DFT results

When Ni2LaGe2 (space group No. 139) is calculated with r2SCAN meta-GGA, the density is 7.70 g/cm³, the energy above competing phases is -26 meV/atom, the cohesive energy is 4.90 eV/atom and the states at Fermi level is 0.79 per eV per atom.